DFT results

* Al3 Ga1 N4 [P3m1, No. 156], at 4.5 GPa: GGA-PBE lattice constant a 3.127 Å, lattice constant c 20.16 Å, density 4.022 g/cm³, mean distance to the nearest neighbour 1.900 Å, shortest distance from Al to its first shell of neighbours 1.895 Å, longest distance from Al to its first shell of neighbours 1.898 Å
* B4 N3 P1 [P-6m2, No. 187]: PBE+D3(BJ) lattice constant a 2.724 Å, lattice constant c 13.23 Å, density 2.272 g/cm³, mean distance to the nearest neighbour 1.572 Å
* Cd1 Te3 Zn2 [P3m1, No. 156], +1% uniaxial strain along [1-100]: GGA-PBE lattice constant a 4.496 Å, lattice constant c 10.98 Å, density 5.446 g/cm³, mean distance to the nearest neighbour 2.704 Å, shortest distance from Cd to its first shell of neighbours 2.813 Å, longest distance from Cd to its first shell of neighbours 2.848 Å
* Ge2 Pb3 [R-3m, No. 166]: rVV10 lattice constant a 3.486 Å, lattice constant c 40.41 Å, density 8.984 g/cm³, mean distance to the nearest neighbour 3.227 Å